We ran rev-vdW-DF2 on Mo(C6H6)2 on the (110) surface of molybdenum precovered with 4.6 oxygen atoms per nm² (slab cell with a surface area of 1.75 nm²) (remark: this method missed its lab check on clean surfaces) and found that its adsorption energy (negative values indicate binding) is -1.87 eV and its change in adsorption energy relative to the clean surface (positive = weaker binding) is 0.15 eV.
We ran optB88-vdW//rev-vdW-DF2 on cyclo[C(C(C)(CH3))CHCHC(CH2)CHCH]* → cyclo[C(C(C)(CH2))CHCHC(CH2)CHCH]* + H* on Ru(0001) (remark: the same calculation in rev-vdW-DF2 missed its lab check) and found that its energy barrier for the surface reaction from the adsorbed initial state is 0.85 eV.
We ran HSE06 on r2SCAN+rVV10 geometries on a free-standing (110) slab of tetragonal (P42/nmc) Hf0.5Zr0.5O2 with 6 cation layers (3.6 x 3.6 x 5.2 Å reference cell for hkl, interleaved Hf and Zr planes, top and bottom surfaces each with 2 NH3 adsorbed per 26 Å² cell) (remark: not checked against measurements; it may have no barrier to the lower form; only metastable) and found that its E_surf (mean of both faces, relative to the crystal and free NH3 at 0 K) is 1.0 J/m², its relative energy ΔE taking the bulk m-phase (P21/c) and isolated NH3 at 0 K as zero is 405.9 meV per cation and its total-energy change on adsorption per NH3 added to the pristine slab (negative if stabilizing) is -0.639 eV.
When an In atom (bonded to 4 O and 1 H; to 5 O without the defect; 1.77 Å from the defect) at an O vacancy holding two H (charge 0; as two H on metals; the missing O was bonded to 2 In and 2 Zn; nearest metals Zn at 1.8 Å, In at 2.2 Å, In at 2.4 Å, Zn at 3.0 Å and Ga at 3.4 Å) in amorphous multicomponent oxide with In, Ga and Zn cations in a mole ratio of 1:1:2 is calculated with LAK on r2SCAN geometries (remark: such values missed their lab check, which had only other elements; a learned potential made the glass), the C_Q (e²qQ/h) of ¹¹⁵In is 137 MHz.
When CH3C(CH2)(CH3)N* → CH3C(CH2)CH3* + N* on W(110) is calculated with r2SCAN+rVV10//rev-vdW-DF2 (remark: the same calculation in rev-vdW-DF2 missed its lab check), the energy barrier for the surface reaction from the adsorbed initial state is 0.73 eV.
We ran HSE06 on a N-for-O substitution next to a N-for-O substitution in hexagonal La2O3 (P-3m1) (most stable configuration of each charge state) (remark: the supercell may bias an open shell's anisotropy; not checked against measurements) and found that its shift of the defect formation energy on -1.5% hydrostatic volume change, q = +3, Fermi level pinned at the valence band maximum is 171 meV, its shift of the defect formation energy on +1.5% hydrostatic volume change, q = +3, Fermi level pinned at the valence band maximum is -179 meV, its formation energy at -2% (001) biaxial strain relative to the unstrained crystal, charge state +3, Fermi level at the valence band maximum is 157 meV, its formation energy at +2% (001) biaxial strain relative to the unstrained crystal, charge state +3, Fermi level at the valence band maximum is 68 meV, its E_form(ε = -1%) − E_form(ε = 0), uniaxial σ ∥ [100], q = +3, E_F = E_V, lowest-energy orientation is 44 meV and its E_form(ε = +1%) − E_form(ε = 0), uniaxial σ ∥ [100], q = +3, E_F = E_V, lowest-energy orientation is -3 meV.
When an O atom (neighbours Ga at 1.81 Å (which has 4 O), Zn at 2.03 Å (4 O), In at 2.13 Å (4 O), Zn at 2.37 Å (4 O); 3.45 Å from the defect) at an O vacancy (charge +1; the missing O was bonded to 2 In and 1 Zn; nearest metals In at 2.1 Å, In at 2.3 Å, Zn at 2.3 Å, In at 3.0 Å and In at 3.2 Å) in amorphous multicomponent oxide with In, Ga and Zn cations in a mole ratio of 2:1:3 is calculated with HSE06 on r2SCAN geometries (remark: not checked against measurements; a learned potential made the glass; this form is never the stable one in HSE06), the oxygen-17 isotropic hyperfine coupling (HFC) is -50.6 MHz, the smallest-magnitude ¹⁷O A-tensor principal component is -41.3 MHz, the intermediate-magnitude principal value of the ¹⁷O hyperfine tensor is -41.4 MHz and the ¹⁷O HFC tensor principal value of greatest magnitude is -69.1 MHz.
When the second intermediate in the aqueous cleavage of the Si-N bond of Si(NH2)2-NH in the ring Si(NH2)2NH(SiH2NH)3 (a cluster model of silicon nitride) by HF (3 further explicit waters, etchant at 1 mol/L, associative path; at this point: adduct) is calculated with B3LYP-D4/C-PCM, the length of the Si–N bond to the leaving group is 1.874 Å, the Si-F bond length (entering group) is 1.745 Å and the ∠(new bond, bond to LG) is 87 °.
When the gas-phase dissociative electron attachment e⁻ + TaCl4(OSiMe3) → TaCl3(OSiMe3) + Cl⁻ is calculated with PBE0-D3(BJ)//ωB97X-D3(BJ) (remark: not checked against measurements), the thermochemical onset at 0 K is 0.48 eV.
When a single Co adatom on Ir(111) is calculated with r2SCAN+rVV10, the shortest adatom–Ir bond length at the global-minimum site is 2.44 Å, the vertical adatom height in the most favourable adsorption site, referenced to the clean surface's outermost atom is 1.86 Å, the net atomic charge from Bader analysis at the most stable site is 0.49 e, the abs(μ_spin) on the adatom (Hirshfeld, lowest site) is 2.24 μB and the hcp−fcc hollow-site energy difference is -0.032 eV.
We ran ωB97M-V without VV10//ωB97X-D3(BJ) on gaseous AlMe3(OH2) (name: aquatrimethylaluminium) (remark: not checked against measurements) and found that its mean static electronic polarisability is 11.2 Å^3.
We ran ωB97M-V/SMD//B3LYP-D4 with 12 explicit outer waters on the [Fe(C2H6O7P2)(H2O)4] species in an aqueous medium (octahedral, quintet, ligand bound by 2 phosphoryl O, protonated at alcohol O and phosphoryl O ×2; ligand, in any protonation state: 1-hydroxyethane-1,1-diphosphonate) and found that its combined IAO charge of all outer-sphere H2O molecules is 0.13 e.
When C on O's site next to interstitial H in monoclinic ZrO2 (P21/c) (charge 0, spin 1/2, on the O site with 3 Zr at a mean 2.09 Å, about C1 symmetry, nucleus: Zr with 6 O at 2.10 to 2.24 Å, 1 C at 2.21 Å and 1 H at 2.25 Å, 2.21 Å from the atom with the most spin) is calculated with PBEsol on HSE06 geometries (remark: this charge is never the stable one; the isotropic part lacks core polarization), the b(⁹¹Zr) (axial hf coupling, A∥ = a + 2b) is -4.44 MHz.
When an O atom (bonded to 1 Ga and 3 Zn; 3.60 Å from the defect) at interstitial H (charge -1; as a hydroxyl; nearest metals Zn at 2.3 Å, In at 2.6 Å, Ga at 2.7 Å, In at 2.8 Å and Ga at 2.8 Å) in amorphous In-Ga-Zn oxide (In:Ga:Zn = 1:1:4) is calculated with r²SCAN (remark: not checked against measurements; a learned potential made the glass; it may ionize in a larger cell; metals trap two of the electrons, and in HSE06 such forms are almost never as stable as charge +1; without the cell's charged background, about 0.2 eV higher per unit of positive charge; with the core hole its sign may differ), the initial-state O 1s core-level binding energy shift relative to the O average in the defect-free film is 0.23 eV and the ΔE_B(O 1s, initial state) with respect to the same site in the defect-free cell is 0.05 eV.
We ran r²SCAN on rock salt Ga0.75Sc0.25N with Y on 2.08% of the cation sites (stress-free, one quasi-random Ga35Sc12YN48 cell) (remark: the same calculation in r2SCAN+rVV10 missed its lab check) and found that its total energy difference with respect to the wurtzite phase is 511.1 meV per formula unit.
When a substitutional Mg dopant in C (Fd-3m) (net charge -2 e) is calculated with HSE06 (remark: from a small supercell, whose images affect the defect strongly), the radial distance R of the 4 nearest C atoms from Mg is 1.82 Å and the spring constant along the Mg–C axis for each of the 4 nearest C atoms is 26.3 eV/Å².
When the gas-phase reaction Si(CH3)2(N(CH3)2)2 + SiH3NHSiH3 → Si(CH3)2(N(CH3)2)(N(SiH3)2) + HN(CH3)2 (second reactant: a molecular model of an imide bridge; surface modeled: silicon nitride) is calculated with PW6B95-D3(BJ)//ωB97X-D3(BJ) (remark: not checked against measurements), the ΔH_rxn at 298 K is -24.7 kJ/mol.
When a Ga atom (bonded to 5 O; 3.75 Å from the defect) at an O vacancy holding one H (charge +1; as H on metal; the missing O was bonded to 2 In and 2 Ga; nearest metals In at 2.2 Å, Ga at 2.4 Å, Ga at 2.4 Å, In at 2.8 Å and Ga at 3.4 Å) in amorphous In-Ga-O with In:Ga = 1:1 is calculated with r²SCAN (remark: not checked against measurements; a learned potential made the glass; without the cell's charged background, about 0.2 eV higher per unit of positive charge; with the core hole its sign may differ), the initial-state Ga 1s core-level binding energy shift relative to the Ga average in the defect-free film is -0.08 eV and the ΔE_B(Ga 1s, initial state) with respect to the same site in the defect-free cell is 0.02 eV.
When an O atom (bonded to 2 Si at 1.59 to 1.60 Å with an angle of 148°; 5.6 Å into the amorphous SiO2 from the interface) in a stack of amorphous La2O3 film on amorphous SiO2 is calculated with HSE06 (remark: one small model of the interface), the ground-state IAO charge of O is -0.91 e.
When the reaction Al(OCH3)* + F* + Si(CH3)3(OCH3)(g) → Al(OCH3)2* + SiF(CH3)3(g) at a top Al atom (originally bonded to 3 F and 3 O) on (0001) surface of fluorinated α-Al2O3, 10.2 F atoms/nm² (rebuilt surface geometry, in-plane cell area 1.37 nm²) is calculated with rev-vdW-DF2//r2SCAN+rVV10 (remark: not checked against measurements; the starting site has a lower form; the surface has many rebuilt forms, and lower ones may exist), the ligand uptake energy (negative = exothermic) is -0.65 eV.
We ran B2GP-PLYP-D3(BJ)//ωB97X-D3(BJ) on the gas-phase dissociation GaMe(AsH3) → GaMe + AsH3 (remark: not checked against measurements) and found that its ΔE_diss(0 K) is 0.14 eV.
We ran harmonic transition-state theory on r2SCAN+rVV10//rev-vdW-DF2 on the reaction C2H6* → 2 CH3* on Si/Ti-terminated C54-TiSi2(131) (axes a < b < c) (remark: the same calculation in rev-vdW-DF2 missed its lab check on barriers) and found that its log10(k_f/s⁻¹) at 200 °C is -10.7, its log10(k_f/s⁻¹) at 300 °C is -6.8, its log10(k_f/s⁻¹) at 400 °C is -4.0, its log10 of the reverse reaction rate per site in s⁻¹ at unit coverages and 300 °C is -6.3 and its log10 of the fraction of gas-phase collisions with the surface that lead to reaction at 300 °C is -16.4.
We ran r²SCAN on monoclinic HfO2, space group P21/c, doped with calcium (3.12% of cation sites) and containing 1.56% compensating oxygen vacancies (epitaxial constraint: polar phase (001), biaxial strain -3%, orientation of lowest energy for this phase, 1 SQS, Hf31CaO63) (remark: not checked against measurements) and found that its calculated electronic band gap (counting any defect levels) is 4.3 eV.
When Hf0.5Zr0.5O2:Ga,Nb (12.5 and 12.5 cat%, respectively) in the monoclinic P21/c phase (0 GPa, Hf12Zr12Ga4Nb4O64 quasirandom supercell, single configuration) is calculated with LDA, the mean static relative permittivity at constant strain is 20.4, the lowest principal clamped static permittivity ε^S is 16.9, the second-largest principal static permittivity at constant strain is 21.2 and the maximum principal value of the clamped static dielectric tensor (constant strain) is 23.0.
When an interstitial O atom next to a Ge-for-Si substitution in beta-Si3N4 (charge -1, spin 1/2, about C1 symmetry, nucleus: Si with 4 N at 1.72 to 1.75 Å, 2.98 Å from the atom with the most spin) is calculated with DD-PBE0 on HSE06 geometries (remark: this charge is never the stable one), the spin density integrated over the atom's Voronoi cell is 0.000 electrons.
When the intermediate in the aqueous cleavage of the Si-N bond of Si(OH)3-N(SiH3)2 (a cluster model of silicon nitride) by water (helped by HF) (3 further explicit waters, etchant at 1 mol/L, associative path; at this point: adduct) is calculated with ωB97M-V/SMD//B3LYP-D4, the Si(central)–N(leaving) Wiberg index is 0.40, the partial charge on the central Si from IAO population analysis is 1.85 e and the IAO atomic charge on the departing N atom is -1.09 e.
When a free-standing (110) nanofilm (thickness 1.17 nm) of Ta (Im-3m) (number of atomic layers N = 5) is calculated with r²SCAN (remark: not checked against measurements), the per-atom excess energy E_exc vs. bulk (0 K) is 0.492 eV atom⁻¹ and the effective surface energy γ_eff at 0 K (excess energy per nominal area) is 2.55 J/m².
We ran r²SCAN on a substitutional N dopant next to a substitutional B dopant in Si (charge -1, C3v symmetry, local vibrational mode: the 2nd highest of 2, 2-fold degenerate) and found that its ν_harm(¹⁵N) − ν_harm(¹⁴N) for isotopic substitution of the defect N is -17.7 cm^-1.
We ran RPBE at r2SCAN's lattice on an interstitial H atom next to a missing O atom in baddeleyite-type HfO2 (charge +1, at a 3-fold site of O, C1 symmetry, local vibrational mode: the highest of 2) (remark: the H fills the vacancy) and found that its harmonic frequency ω is 1371 cm^-1.
When the aqueous cleavage of the Si-N bond of SiH3-NHSiH3 (a cluster model of hydrogen-rich nitride or polysilazane) by HF (3 further explicit waters, etchant at 1 mol/L, associative path) is calculated with PBE0-D3(BJ)/SMD//B3LYP-D4 (remark: this method missed its lab check), the ΔG_RC relative to isolated reactants (T = 25 °C) is 26.5 kJ/mol, the free energy of the Si–F bond-forming transition state TS1 relative to the isolated reactants at 25 °C is 59.4 kJ/mol, the G_rel of the intermediate (adduct, 25 °C, separated reactants as reference) is -14.2 kJ/mol, the G_rel(TS2) at 25 °C (Si–N bond rupture, isolated reactants = 0) is 1.9 kJ/mol and the Gibbs free energy of the product complex relative to the separated reactants at 25 °C is -11.6 kJ/mol.
We ran rev-vdW-DF2 on H2O* + I* → HI* + OH* on δ-Ni2Si(100) (Ni termination, b < a < c) (remark: this method missed its lab check) and found that its transition-state energy relative to the separately adsorbed reactants is 1.28 eV.
We ran ωB97M-V//ωB97X-D3(BJ) on gaseous HfMe (name: methylhafnium) (remark: not checked against measurements; more diffuse functions might bind the anion more; the ion is at best metastable) and found that its EA_adiab is -0.02 eV and its vertical detachment energy (VDE) of the anion is 0.02 eV.